{"compound": "(011) Fe5Co6Al surface", "space_group": "Immm, no. 71", "system": "top layer Fe, then Co and Al and, on the other side, top layer Co, then Fe, Co, Fe and Co", "method": "DFT (r2SCAN)", "avg. surface energy γ_s [J/m^2]": 2.89, "average tensile surface stress (τ_11 + τ_22)/2 [N/m]": 2.4}
{"compound": "(210) schafarzikite-type MnSb2O4 surface", "system": "top layer SbO2, then SbO2, O, Sb (out of SbO), O, Mn2Sb2, O, O, O (out of SbO), O, 2 O (out of SbO2), Sb (out of SbO2) and 2 Mn and, on the other side, top layer 2 O (out of SbO2), then Sb (out of SbO2), Sb (out of SbO), O, O (out of SbO) and 2 Mn", "method": "r2SCAN+U", "avg. surface energy γ_s [J/m^2]": 0.39, "energy of occupied surface states above the valence band maximum [eV]": 0.85, "average tensile surface stress (τ_11 + τ_22)/2 [N/m]": 0.1}
{"compound": "(10-11) MgIr3Si7 surface", "space_group": "R-3c, no. 167", "system": "top layer half a plane of IrSi, then Mg and, on the other side, top layer half a plane of IrSi, then Si, Si, IrSi and Si", "method": "DFT (r2SCAN)", "avg. surface energy γ_s [J/m^2]": 1.70, "average tensile surface stress (τ_11 + τ_22)/2 [N/m]": 0.6}
{"compound": "Ca2Cu2Al3", "space_group": "C2/m", "system": "(20-1) surface, ending in Al over Cu and, on the other side, ending in 2 Ca over Al", "method": "DFT (r2SCAN)", "avg. surface energy γ_s [J/m^2]": 1.05, "average tensile surface stress (τ_11 + τ_22)/2 [N/m]": 0.2}
{"compound": "(210) CsRb2SiF7 surface", "space_group": "P4/mbm, no. 127", "system": "top layer Rb, then CsF (out of CsSiF), F, 2 F, Si (out of CsSiF) and 2 F and, on the other side, top layer CsF (out of CsSiF), then 2 F, Rb, F, Rb, Si (out of CsSiF), F and F", "method": "DFT (r2SCAN)", "avg. surface energy γ_s [J/m^2]": 0.26, "energy of occupied surface states above the valence band maximum [eV]": 0.27, "average tensile surface stress (τ_11 + τ_22)/2 [N/m]": 0.2}
{"compound": "(01-12) Y4RhIr2 surface", "space_group": "R-3m, no. 166", "system": "top layer Rh, then 2 Y and, on the other side, top layer 2 Y, then 2 Ir", "method": "DFT (r2SCAN)", "avg. surface energy γ_s [J/m^2]": 1.29, "average tensile surface stress (τ_11 + τ_22)/2 [N/m]": 2.7}
{"compound": "LiAuSb", "space_group": "F-43m", "system": "(111) surface, ending in Au over Sb and, on the other side, ending in Li over Sb", "method": "DFT (r2SCAN)", "avg. surface energy γ_s [J/m^2]": 0.38, "average tensile surface stress (τ_11 + τ_22)/2 [N/m]": -1.4}
{"compound": "(100) ordered Mg0.25Zn0.75O surface", "space_group": "Pmn21, no. 31", "system": "top layer MgZnO2, then Zn2O2 and, on the other side, top layer Zn2O2, then MgZnO2", "method": "DFT (r2SCAN)", "avg. surface energy γ_s [J/m^2]": 1.26, "energy of occupied surface states above the valence band maximum [eV]": 0.19, "average tensile surface stress (τ_11 + τ_22)/2 [N/m]": -0.6}